A (0001) film of Ti3W4 (about 13 Å thick ({111} on the underlying cubic axes), with Re for the outermost W) was studied in PBEsol, where its work function equals 4.82 eV.